Computed values

r²SCAN predicts that nickel substituted for titanium at the (131) twin boundary in C54-structured TiSi₂ (substituting for Ti 3.2 Å from the boundary plane, one solute atom per 0.73 nm², with a the shortest axis and c the longest) (remark: not checked against measurements) has a segregation energy from a substitutional site in bulk TiSi2 (negative if bound) of 0.18 eV.